formula  space group  system  expt.  method  remark  result
Ag2InBS4  I-4  -  -  DFT-PBEsol  -  electron band mass 0.17 m_0
TiNbMoCo(010)  Imm2  slab thickness = 8.5 Å  -  AM05  -  DOS near EF (about ±0.2 eV) 1.153 states/eV per atom
SrRhZnIn(11-20)  R3m  slab thickness = 6.6 Å  -  DFT (r2SCAN)  -  DOS near EF (about ±0.2 eV) 0.611 states/eV per atom
YGe2NbO8  I-4m2  Bi substituting for Ge (site 1 of 2), 1 in 6  -  WC  doubtful: it includes the strain energy of another functional's geometry  energy of substitution 4.30 eV
Ni12ZnGe3  Im-3m  -  -  MACE-MPA-0 (machine-learned potential)  -  shear modulus (VRH average) 76.67 GPa; Young's modulus E in the Hill approximation 201.2 GPa; highest Γ-point phonon frequency of the simulation cell 253.7 1/cm; E_mix (ref. Ni3Ge and Ni3Zn, both Pm-3m) -10.38 meV/atom; Poisson's ratio νH in the Hill approximation 0.312; polycrystalline longitudinal sound velocity 5.588 km s⁻¹
FeCoAl2  -  film with its surfaces parallel to the (110) planes, film thickness ~8 Å  -  DFT (r2SCAN)  -  DOS near EF (about ±0.2 eV) 0.661 states/eV per atom; DOS spin polarization near EF -49.80 %; maximum site-projected spin moment 2.604 μ_B
HfTa5Mo6  Immm  -  -  DFT-PBEsol  -  DOS near EF (about ±0.4 eV) 0.882 states/eV per atom; shear modulus (VRH average) 70.30 GPa; Young's modulus E in the Hill approximation 191.6 GPa; Poisson's ratio νH in the Hill approximation 0.363; polycrystalline longitudinal sound velocity 4.844 km s⁻¹; S-wave velocity of the polycrystalline material 2.248 km s⁻¹
La3ZnIn2(11-20)  P-3m1  slab thickness = 8.1 Å  -  DFT (LDA)  -  vacuum work function 3.55 eV
Cs2RbTcO4  I-42m  -  -  vdW-DF2  doubtful: it includes the strain energy of another functional's geometry  formation enthalpy -1.89 eV atom⁻¹
SrMn2F6  P-31m  -  -  TM  -  maximum site-projected spin moment 4.569 μ_B
PtPd2Ni9  P4/mmm  Ag substitutional on Pt, substitution level 1/4  -  PET-OMat-S (machine-learned potential)  -  energy of substitution 1.11 eV
1T-SnS2  -  freestanding sheet, layer count 5  SnS2 (P-3m1): ionisation energy = 6.54 eV  r²SCAN+rVV10  -  ionization energy 7.02 eV
Al4Ga3B3P8As2  Cm  -  -  DFT-PBEsol  doubtful: it relaxed to a cell whose proportions differ from the given one's by over 8%  electron band mass 0.36 m_0
Ge2PN3  P21  -  -  PBEsol+D3(BJ)  -  electron band mass 0.56 m_0
In2SnBr2I2(110)  C2/m  slab thickness = 12.4 Å  -  optB86b-vdW  -  ionization energy 5.65 eV
cubic BaFeO3  Pm-3m  B substitutional on O, substitution level 1/24  -  WC  -  DOS near EF (about ±0.4 eV) 0.298 states/eV per atom; DOS spin polarization near EF -47.04 %